DFT results

| Crystal | System | Method | Remark | log10 of the net turnover frequency in s⁻¹ at 250 °C, neglecting competing reactions | log10 of the net turnover frequency in s⁻¹ at 400 °C, neglecting competing reactions | log10 of the net turnover frequency in s⁻¹ at 550 °C, neglecting competing reactions |
|---|---|---|---|---|---|---|
| a-SiO2 with an OH site density of 4.1 sites/nm² | reaction O-[C3H9Si]* + MoO2Cl2 → O-MoO2Cl* + [C3H9Si]Cl at a full inhibitor layer of hexamethyldisilazane (bound by SiMe3(NHSiMe3) + H* → SiC3H9* + SiC3H11N; 2.8 per nm²), less one molecule per cell,, 1.45 nm² periodic slab, gas held at 10 Pa | transition-state theory on HSE06-D3(BJ)//r2SCAN+rVV10 | not checked against measurements; one patch of a glass that a learned potential made; the slab has a lower form; with estimated vibrations | -9.8 | -7.7 | -6.3 |